With GGA-PBEsol, we obtain for antipolar orthorhombic (Pbca) ZrO2 with Sr on 6.25% of the cation sites and compensating vacancies on 3.12% of the O sites, with the dopants filling adjacent cation planes in turn, normal to the polar phase's c axis (Zr30Sr2O62 periodic cell, no epitaxial constraint, relaxed lattice) (remark: not checked against measurements) an energy relative to the polar orthorhombic Pca2_1 phase of -4.1 meV per formula unit. Calculations on a phosphorus adatom on copper (100) with transition-state theory on RPBE with r2SCAN+rVV10's prefactor (remark: the same calculation in r2SCAN+rVV10 missed its lab check on barriers) yield a hop frequency per pathway in the easiest direction at 25 °C of 5.7e-06 s⁻¹, a hop frequency per pathway in the easiest direction at 100 °C of 0.024 s⁻¹, a hop frequency per pathway in the easiest direction at 250 °C of 330 s⁻¹ and a hop frequency per pathway in the easiest direction at 400 °C of 65000 s⁻¹. With HSE06 on r2SCAN+rVV10 geometries, we obtain for an unsupported (001) nanosheet comprising 6 cationic layers of orthorhombic Pca21-Hf0.5Zr0.5O2 (polar c axis, layer-by-layer Hf/Zr ordering, coverage of 4 H2O on each face with 1 H⁺ relocated from the positive to the negative face, both per 26 Å²) (remark: not checked against measurements; some molecules are loosely bound and turn easily; sensitive to the arrangement of H; the k-mesh can miss a band edge) an ionization energy I at the face with positive polarization charge of 7.36 eV, an IP on the negative side of the polarization of 7.40 eV, an electron affinity of the positive polar surface of 1.69 eV, an EA of the negatively polarized surface of 1.73 eV and a calculated E_gap (counting any surface states) of 5.7 eV. With CCSD(T)//ωB97X-D3(BJ), we obtain for the gas-phase ion-pair formation e⁻ + Si(SiH3)Cl → Si(SiH3)⁺ + Cl⁻ + e⁻ (remark: not checked against measurements) a thermodynamic threshold (T = 0 K) of 8.39 eV. With HISS, we obtain for O vacancy with added H near the amorphous HfO2/amorphous InGaZn4O7 interface (6.7 Å from interface 1 on the amorphous InGaZn4O7 side) (remark: one site in one model; a lower structure may be missing; not checked against measurements) an energy gain on capture of a free H atom (positive if bound), Fermi level at the a-InGaZn4O7 conduction band minimum of 2.36 eV. With rev-vdW-DF2 with HSE06 band edges, we obtain for In incorporated on the B sublattice in h-boron nitride (chemical potentials referenced to the elemental phases) (remark: not converged with the cell's size; not checked against measurements) a defect formation enthalpy with the Fermi energy at midgap of 7.34 eV and a ground-state defect charge for EF − EV = Eg/2 of 0.00 e. Calculations on an O atom (neighbours Ga at 1.93 Å (which has 3 O), Ga at 1.93 Å (4 O), Zn at 2.00 Å (5 O), Zn at 2.12 Å (4 O); 2.09 Å from the defect) at an O vacancy (charge +1; the missing O was bonded to 2 Ga and 1 Zn; nearest metals Ga at 1.6 Å, Zn at 1.8 Å, Ga at 2.0 Å, Ga at 3.3 Å and Ga at 3.4 Å) in amorphous In-Ga-Zn oxide (In:Ga:Zn = 1:1:4) with HSE06 on r2SCAN geometries (remark: a learned potential made the glass; it may ionize in a larger cell; this form is never the stable one in HSE06) yield a s-orbital spin population in the atom's PAW sphere of 0.009 electrons and a p contribution to the atom's net spin in its projector augmented-wave (PAW) sphere of 0.030 electrons. Calculations on the reaction MoO2Cl2 → MoO2Cl* + Cl* on bare tetragonal W2N(001), of the β-Mo2N type (in-plane cell area 1.46 nm²) with r2SCAN+rVV10 (remark: the slab has a lower form) yield a dTS(Mo–Cl) of the bond cleaved in the reaction of 3.32 Å, a minimum possible magnitude of the transition state's imaginary frequency of 94 cm-1 and a zero-point energy of the transition state less that of the separated reactants of 0.02 eV. With ωB97M-V//ωB97X-D3(BJ), we obtain for the gas-phase dissociation Cd(OH)2⁺ → Cd(OH)⁺ + OH (remark: not checked against measurements) a dissociation energy D_0 of 1.43 eV. Calculations on MoO2(NH2)2 → MoO2(NH2) + NH2 (gas phase) with CCSD(T)//ωB97X-D3(BJ) (remark: not checked against measurements; some of this molecule's thresholds have a large triples correction) yield an energy required to break the bond at T = 0 K of 3.76 eV. Calculations on the reaction B-O + H2O → B-OH + H-O of one molecule with one B-O bond in BPSG with an atomic ratio B:P:Si = 3:2:14 (modeled as Si28B6P4O75) (for one 1.38 Å bond taken as typical, with O (linking 1 B and 1 P at 142°) displaced from the attacked B (3-fold coordinated by O)) with rev-vdW-DF2 on r2SCAN+rVV10 geometries (remark: not checked against measurements; the glass is a bond-switching model) yield an energy of the pre-reaction complex relative to the gas-phase molecule and the bare glass of -0.46 eV. Calculations on a Ga atom (bonded to 4 O; 3.46 Å from the defect) at an O vacancy holding one H (charge -1; as H on metal; the missing O was bonded to 2 In and 1 Ga; nearest metals Ga at 1.6 Å, In at 2.1 Å, In at 2.7 Å, Ga at 3.5 Å and Ga at 3.6 Å) in InGaZnO4 quenched into the amorphous state at 270 K ps⁻¹ with HSE06 on r2SCAN geometries (remark: such values missed their lab check; a learned potential made the glass; it may ionize in a larger cell; metals trap two of the electrons, and in HSE06 such forms are almost never as stable as charge +1) yield a ⁷¹Ga quadrupole coupling constant (C_Q) of 13.2 MHz. Calculations on SiHMe3 adsorbed on bare cubic TaN(100), distorted (molecular adsorption, coverage 0.65 nm⁻²) with r2SCAN+rVV10 (remark: this method missed its lab check; the thin slab distorts; the surface is metastable, as it has a lower form; at best metastable, as a reacted form is lower in r2SCAN+rVV10) yield an Ead (negative values indicate attraction to the surface) of -0.86 eV. With HSE06 on r2SCAN geometries, we obtain for a Zn atom (bonded to 4 O; 3.69 Å from the defect) at an O vacancy (charge +2; the missing O was bonded to 1 In and 3 Zn; nearest metals In at 2.1 Å, Zn at 2.3 Å, Zn at 2.7 Å, Zn at 3.1 Å and Zn at 3.2 Å) in In-Zn-O in the amorphous phase (In:Zn at. ratio 1:3) (remark: such values missed their lab check; a learned potential made the glass) a ⁶⁷Zn NMR quadrupolar coupling parameter C_Q of 24.4 MHz. Calculations on the O2 interstitial in amorphous In2O3 (EF = EC, O2 gas reference, site bordering a void, molecular O2 with S = 1 for q = 0, O–In bond length 2.50 Å, other O without metal bonds) with DD-PBE0 (remark: a learned potential made the glass; not checked against measurements, and a related check on crystals missed; without dispersion; one site in one model; includes a lasting rearrangement of the glass) yield a defect formation energy, q = -2 of -0.44 eV. With a mean-field microkinetic model on rev-vdW-DF2 (worse than guessing on published processes), we obtain for thermal ALD of RuSi on Ru/Si-terminated CsCl-type RuSi(110) from Ru(CO)5, then SiH2Cl2 (doses: 10 Pa for 2 s then 100 Pa for 10 s, with 5 s purges) (remark: this model missed its lab check; growth from the precursor alone may be false; the model has no sink for the precursor's carbon, so any that stays limits growth; some by-products' volatility is assumed; by-products leave only because the model's crowding weakens their binding; unlimited, CVD-like growth from an endless supply of gas, off the film's composition) a net Ru growth per cycle at 300 °C of 22000 atoms/nm² and a net Si growth per cycle at 300 °C of 33000 atoms/nm².